Formula; System; Theory; Remark; Fermi-level-independent charge state in the band gap of amorphous In3GaZn2O8 [e]
near-interfacial H_i defect in an a-Al2O3/a-In3GaZn2O8 stack; d = 3.6 Å from interface 2 into a-In3GaZn2O8, bonding: 1 O (q = +1), 1 In + 1 Zn (q = -1); TASK; "one site in one model; shallow levels aren't counted"; 1
an O vacancy with added H near the interface of amorphous HfO2 on amorphous In3GaZn2O8; 0.0 Å into the amorphous HfO2 from interface 2; r²SCAN; "one site in one model; shallow levels aren't counted; the passivant doesn't stay bonded at the defect; includes a wider rearrangement of the stack"; 3